First-principles data

Compound  Symmetry  Functional  Remark  K/G  Longitudinal sound velocity [km/s]  Transverse speed of sound [km/s]  Mean acoustic wave velocity [km/s]  Debye temperature θ_D [K]  Minimum lattice thermal conductivity [W/m-K]
monoclinic V₂Te₃  C2/m  r²SCAN+rVV10  -  1.75  2.90  1.65  1.83  185  0.39
Hf2Mn  Fd-3m  r2SCAN meta-GGA  metallic, and in good metals electrons carry most of the heat  1.61  3.89  2.27  2.52  280  0.66
orthorhombic ScPd₅  Cmmm  r2SCAN meta-GGA  metallic, and in good metals electrons carry most of the heat  2.80  4.88  2.40  2.70  322  0.87
orthorhombic TiNiB₃  Cmcm  r2SCAN meta-GGA  metallic, and in good metals electrons carry most of the heat  1.40  9.56  5.78  6.39  939  2.9
MgMnZrS4  Imma  r2SCAN meta-GGA  -  2.89  5.58  2.72  3.05  326  0.79
triclinic NiSi₄P₄  P1  r2SCAN meta-GGA  -  1.44  7.66  4.60  5.09  590  1.4
monoclinic strontium aluminosilicate  C2/c  r2SCAN meta-GGA  -  2.89  6.60  3.21  3.60  450  1.3
orthorhombic Mg₅Au₆  Immm  r2SCAN meta-GGA  metallic, and in good metals electrons carry most of the heat  3.43  3.36  1.54  1.74  197  0.52
tetragonal CuMg₇O₈  P4/mmm  r2SCAN meta-GGA  -  1.40  9.10  5.51  6.09  863  2.5
monoclinic Ca₂MgRuO₆  P2₁/c  r2SCAN meta-GGA  -  1.99  7.49  4.11  4.58  607  1.7
monoclinic Cu₂HgGeTe₃S  Cm  r²SCAN+rVV10  -  2.53  3.70  1.88  2.11  212  0.48
MnSe2O5  C2/c  r²SCAN+U  -  1.86  4.21  2.36  2.62  322  0.84
monoclinic C₁₆H₃₆Ag₂N₄O₅  C2  r²SCAN+rVV10  -  3.73  3.20  1.42  1.61  234  0.81
orthorhombic HfCu₆Al₆  Immm  r2SCAN meta-GGA  metallic, and in good metals electrons carry most of the heat  1.59  6.15  3.60  3.99  496  1.3
tetragonal BaPd₄Al₈  I4/mmm  r2SCAN meta-GGA  metallic, and in good metals electrons carry most of the heat  1.67  5.87  3.39  3.76  435  1.1
Ag2InGaTe4  I-4  r²SCAN+rVV10  -  3.06  3.36  1.60  1.80  170  0.36
ScGa2Al  P4/mmm  r2SCAN meta-GGA  metallic, and in good metals electrons carry most of the heat  1.51  5.61  3.33  3.68  428  1.0
hexagonal CaY₂Cu₆  P6/mmm  r2SCAN meta-GGA  metallic, and in good metals electrons carry most of the heat  4.17  4.13  1.76  1.99  224  0.61
tetragonal Ca₅Pt₂Sb  I4/mcm  r2SCAN meta-GGA  metallic, and in good metals electrons carry most of the heat  2.02  3.64  1.99  2.22  219  0.47
monoclinic Ca₂TiNbO₆  P2₁/m  r²SCAN+U  -  1.88  8.02  4.47  4.98  649  1.8
ScMgZn6  Amm2  r2SCAN meta-GGA  metallic, and in good metals electrons carry most of the heat  3.10  4.35  2.07  2.32  275  0.74
VBr2  P-3m1  r²SCAN+U+rVV10  -  1.75  3.00  1.71  1.90  192  0.41
ErAsTe  Pnma  r2SCAN meta-GGA  -  1.50  4.05  2.41  2.67  273  0.58
triclinic dicalcium phosphate  P1  r2SCAN meta-GGA  -  1.87  6.84  3.82  4.26  569  1.6